First-principles data

## reactant complex of the gas-phase protolysis MoH2Cp2 + HCl → MoHCp2Cl + H2, singlet state
ωB97X-D3(BJ) results
Mo–H separation for the bond that undergoes scission in the reaction: 1.68 angstrom
Mayer bond order of the Mo–H bond broken in the reaction: 0.81
H–Cl separation for the bond that undergoes scission in the reaction: 1.32 angstrom
Mayer bond order of the H–Cl bond broken in the reaction: 0.88
distance between the Mo and Cl atoms that become bonded in the reaction: 3.91 angstrom
Mo–Cl Mayer BO (bond made in the reaction): 0.04